{"compound": "Ga₂In₄P₃As₃", "space_group": "No. 156", "system": "pressurized to 4 GPa", "method": "DFT-LDA", "theoretical bandgap energy [eV]": 0.19}
{"compound": "CuNi₂PdSc₄", "space_group": "No. 166", "system": "+1% equibiaxial strain in (101̄0)", "method": "HSE06 hybrid DFT", "theoretical bandgap energy [eV]": 0.00}
{"compound": "Ba4SbSe2Br", "space_group": "I4/mmm", "method": "DFT (PBEsol)", "theoretical bandgap energy [eV]": 0.40}
{"compound": "8H-SiC", "space_group": "P63mc", "system": "+3% uniaxial strain along [1-100]", "method": "DFT-LDA", "theoretical bandgap energy [eV]": 1.52, "measured": "unstrained SiC (8H, P63mc): band gap 2.86 eV (indirect, exciton gap)"}